First-principles data

Compound	Space group	Method	Result
tetragonal Fe₂CoPt₄Cu	P4mm, no. 99	r2SCAN	mean Bader effective charge QB of Fe 0.79 e; mean Bader effective charge QB of Co 0.61 e; mean Bader effective charge QB of Pt -0.64 e; mean Bader effective charge QB of Cu 0.36 e
YAu3Al3	P21/m	r2SCAN	total DOS at the Fermi energy calculated with SOC 0.36 per eV per atom